{"compound": "monoclinic TiTaO7P", "space_group": "Pc", "method": "r2SCAN", "magnetic moment per atom [Bohr magnetons per atom]": 0.0}
{"compound": "(11-2) monoclinic AlTm3O6 surface", "space_group": "P21/c", "method": "r2SCAN", "surface energy [J/m²]": 1.4}
{"compound": "Na2LaNiGa2Al19O35", "space_group": "P-1", "method": "r2SCAN", "V/N [Å3/atom]": 10}
{"compound": "trigonal Al5Mg3BiLa12Se27", "space_group": "P3", "system": "Se-site vacancy", "method": "r2SCAN, against HSE06's band edges", "distance of the deepest charge transition level from the closer band edge [eV]": 0.76}
{"compound": "tetragonal ordered Cd0.5Zn0.5SnN2", "space_group": "I-4", "method": "HSE06", "calculated minimum direct band gap [eV]": 0.90, "calculated band gap in the presence of spin-orbit coupling [eV]": 0.90}
{"compound": "monoclinic Mg3YCaLiN4", "space_group": "Pc", "method": "r2SCAN", "formation energy with respect to competing phases [meV per atom]": 32}
{"compound": "WTe2", "space_group": "P-62c", "method": "r2SCAN+D4", "V/N [Å3/atom]": 27}
{"compound": "orthorhombic La3PTe2", "space_group": "Immm", "method": "r2SCAN", "γ (most stable face and termination) [J/m²]": 0.46, "work function of the most stable termination of the lowest-energy surface [eV]": 2.72}
{"compound": "tetragonal calcium tetrafluoroberyllate (CaBeF4)", "space_group": "I41/amd", "method": "HSE06", "calculated minimum direct band gap [eV]": 10.37}
{"compound": "trigonal indium(II) sulfide (InS)", "space_group": "P-3m1", "measured": "InS (Pnnm): formation enthalpy = -138.1 kJ/mol (298.15 K)", "method": "r2SCAN+rVV10", "formation energy [eV atom⁻¹]": -0.7}
{"compound": "Mg4ZrN4", "space_group": "P-1", "method": "r2SCAN", "lowest E_f (antisite pair) [eV]": 0.68}
{"compound": "tetragonal Pd4Sb", "space_group": "I4/m", "method": "r2SCAN", "V/N [Å3/atom]": 16}
{"compound": "monoclinic Fe3MnAs8", "space_group": "P2/m", "method": "r2SCAN", "formation energy [eV atom⁻¹]": -0.2}
{"compound": "L12 Pd3Fe", "space_group": "Pm-3m", "measured": "ordered moment = 2.73 μB (Cu3Au type, for Fe, 300 K, neutron diffraction and magnetization), saturation moment per atom = 0.975 μB (Cu3Au type (L1_2))", "method": "r2SCAN", "largest local moment [μ_B]": 3.57, "saturation magnetisation μ_0M_s [T]": 0.89, "magnitude of the spin polarization at the Fermi level [%]": 48, "energy gain of the FM state over the most stable alternative spin configuration [meV per magnetic atom]": 86}
{"compound": "orthorhombic GaPt3Si5", "space_group": "Pmn21", "method": "r2SCAN", "magnetic moment per atom [Bohr magnetons per atom]": 0.0}
{"compound": "(110) triclinic Sn7InSr8O24 surface", "space_group": "P-1", "method": "r2SCAN", "surface energy [J/m²]": 1.3}
{"compound": "monoclinic Zr2Si2SbTe", "space_group": "P21/m", "method": "r2SCAN", "bulk modulus B [GPa]": 102}
{"compound": "Rb3K3Sn2O3I4", "space_group": "P-3m1", "method": "r2SCAN+rVV10", "bulk modulus B [GPa]": 22}
{"compound": "(100) orthorhombic Re3Ta5Sc6N16 surface", "space_group": "Amm2", "method": "PBEsol", "surface energy [J/m²]": 2.5}
{"compound": "Ag4Ru4O13", "space_group": "P2/c", "method": "r2SCAN", "density [g/cm3]": 6.73, "formation energy with respect to competing phases [meV per atom]": 32, "atomization energy per atom [eV atom⁻¹]": 4.24, "DOS(E_F) [per eV per atom]": 0.31}
{"compound": "Lu6Bi9MgTe24", "space_group": "R3m", "method": "r2SCAN+rVV10", "shear modulus G [GPa]": 14, "Young's modulus of elasticity [GPa]": 35}
{"compound": "AgSiBO4", "space_group": "R3c", "method": "HSE06", "formation energy [eV atom⁻¹]": -2.1}
{"compound": "orthorhombic Zn2La2O5", "space_group": "Ima2", "method": "r2SCAN", "magnetic moment per atom [Bohr magnetons per atom]": 0.0}
{"compound": "monoclinic NaSbO3·H2O", "space_group": "C2/m", "method": "r2SCAN+rVV10", "shear modulus G [GPa]": 38, "Young's modulus of elasticity [GPa]": 96}